At the r2SCAN level, 197Au Mössbauer spectroscopy of Ga<sub>2</sub>AuCa<sub>2</sub> (C2/m) shows an Au Mössbauer ΔE<sub>Q</sub> of 2.07 mm/s, an electric field gradient V<sub>zz</sub> at Au of 19.1 ×10²¹ V/m² and a η of the EFG at Au of 0.39. According to r2SCAN, the 193Ir Mössbauer spectrum of Ca4IrZn (C2/c) has an Ir Mössbauer ΔE<sub>Q</sub> of -4.79 mm/s, an electric field gradient V<sub>zz</sub> at Ir of -31.1 ×10²¹ V/m² and a η of the EFG at Ir of 0.03.